Simulation summary

With DFT-r2SCAN, we obtain for interstitial H next to interstitial H in HfSiO4 (I41/amd) (charge 0, C2 symmetry, atom: the other of the defect's two H, with 1 H and 1 Hf as neighbours) a highest local vibrational mode (LVM) frequency with only this atom allowed to move of 3186 cm-1, a middle principal Einstein frequency of the atom with the rest of the lattice held fixed of 1014 cm-1 and a ν̃_E (softest axis, all other atoms fixed) of 828 cm-1. With DFT-r2SCAN, we obtain for a substitutional N impurity complexed with C at an interstitial site (N_Si–C_i) in diamond cubic Si (charge -1, C1 symmetry, atom: the defect's N, with 3 Si as neighbours) a highest local vibrational mode (LVM) frequency with only this atom allowed to move of 756 cm-1, a middle principal Einstein frequency of the atom with the rest of the lattice held fixed of 651 cm-1 and a ν̃_E (softest axis, all other atoms fixed) of 294 cm-1. With PBEsol at r2SCAN's lattice, we obtain for Li at an interstitial site (Li_i) in monoclinic HfO2 (charge +1, C1 symmetry, atom: the defect's Li, with 5 O and 2 Hf as neighbours) a highest local vibrational mode (LVM) frequency with only this atom allowed to move of 689 cm-1. With PBEsol at r2SCAN's lattice, we obtain for interstitial O in wurtzite AlN (P63mc) (charge -2, C3v symmetry, atom: the defect's O, with 3 Al as neighbours) a highest local vibrational mode (LVM) frequency with only this atom allowed to move of 630 cm-1. Calculations on Be incorporated on the Ga sublattice complexed with H at an interstitial site (Be_Ga–H_i) in wurtzite GaN (P6_3mc) (charge 0, C3v symmetry, atom: the defect's Be, with 3 N and 1 H as neighbours) with DFT-r2SCAN yield a highest local vibrational mode (LVM) frequency with only this atom allowed to move of 660 cm-1, a middle principal Einstein frequency of the atom with the rest of the lattice held fixed of 653 cm-1 and a ν̃_E (softest axis, all other atoms fixed) of 523 cm-1. Calculations on N incorporated on the S sublattice complexed with H at an interstitial site (N_S–H_i) in molybdenite (MoS2) (P6_3/mmc) (2H polytype, at the measured lattice, charge 0, C3v symmetry, atom: the defect's H, with 1 N as neighbours) with DFT-r2SCAN yield a highest local vibrational mode (LVM) frequency with only this atom allowed to move of 3334 cm-1, a middle principal Einstein frequency of the atom with the rest of the lattice held fixed of 850 cm-1 and a ν̃_E (softest axis, all other atoms fixed) of 848 cm-1. With DFT-r2SCAN, we obtain for Mg incorporated on the Zn sublattice complexed with H at an interstitial site (Mg_Zn–H_i) in wurtzite OZn (P6_3mc) (charge +1, Cs symmetry, atom: the defect's H, with 1 O as neighbours) a highest local vibrational mode (LVM) frequency with only this atom allowed to move of 3587 cm-1, a middle principal Einstein frequency of the atom with the rest of the lattice held fixed of 610 cm-1 and a ν̃_E (softest axis, all other atoms fixed) of 593 cm-1. With HSE06 at r2SCAN's lattice, we obtain for O at an interstitial site (O_i) in beta-N4Si3 (charge 0, Cs symmetry, atom: the defect's O, with 1 N and 1 Si as neighbours) a highest local vibrational mode (LVM) frequency with only this atom allowed to move of 688 cm-1.